DFT results

We ran revPBE on a hR3-CaSi2(10-11) slab (9.7 Å film) and found that its density of electronic states g(E) within roughly 0.2 eV on either side of the Fermi level is 0.568 states/eV per atom.
When a neutral As-on-P antisite defect (site 2 of 2) in Ga3AlP2As2 (space group R3m, #160) (32-atom cell, from the pure elements) is calculated with PBEsol (remark: doubtful), the formation energy is 0.17 eV.
When indium gallium selenide (InGa2Se3) (space group Cm, #8) is calculated with rev-vdW-DF2, the calculated electronic band gap is 0.35 eV.
When Si-site Co (next to 2 C) in Si3C (space group P-4m2, #115) (1 in 24) is calculated with PBE, the substitution energy is -0.77 eV.
We ran PBE on the (11-20) face of silver scandium sulfide (AgScS2) (space group R3m, #160) (7.5 Å film) and found that its conduction band minimum below the vacuum level is 3.99 eV.
When the (001) surface of Nb2W5 (space group C2/m) (10.5 Å film) is calculated with PBEsol, the density of electronic states g(E) within roughly 0.2 eV on either side of the Fermi level is 0.855 states/eV per atom.
When a 2D slab of cadmium titanium bromide (CdTiBr6) is calculated with HSE03, the conduction band minimum below the vacuum level is 5.24 eV.
When Sb2STe2 (space group C2/m, #12) is calculated with PBE, the ΔEf is -0.13 eV/atom.
When gallium aluminum nitride (GaAlN2) (space group P3m1, #156) is calculated with PBE, the calculated electronic band gap is 2.70 eV.
When the (100) face of Ni-Ag-Cu compound NiAg2Cu3 (space group C2/m, #12) (15.9 Å film) is calculated with PBEsol, the specific surface energy is 1.49 J m-2.
We ran WC on the (11-20) face of titanium sulfide (TiS) (space group P-6m2, #187) (11.3 Å film) and found that its calculated electronic band gap is 0.00 eV.
When a GaAlPSb(11-20) slab (space group P3m1, #156) (12.3 Å film) is calculated with PBEsol+D3(BJ) (remark: doubtful: it includes the strain energy of another functional's geometry), the specific surface energy is 0.72 J m-2.
We ran PBEsol on the (11-20) face of gallium aluminum antimonide (Ga4AlSb5) (space group R3m, #160) (4.3 Å film) and found that its conduction band minimum below the vacuum level is 3.87 eV.
When Ba3SrSn4O8 (space group P1) is calculated with SevenNet-l3i5+D3(BJ) (machine-learned potential), the transverse sound velocity vt of the polycrystalline aggregate is 1.950 km s⁻¹ and the elastic Debye temperature θD is 241.8 K.
We ran WC on a (001) slab of tantalum niobium silicide (Ta2NbSi6) (about 13 Å thick ({0001} on the underlying hexagonal axes), with Hf for the outermost Ta) and found that its density of electronic states g(E) within roughly 0.2 eV on either side of the Fermi level is 0.579 states/eV per atom.
When a VGe2Sb(11-20) slab (space group R3m, #160) (5.5 Å film) is calculated with PBEsol, the density of electronic states g(E) within roughly 0.2 eV on either side of the Fermi level is 0.505 states/eV per atom.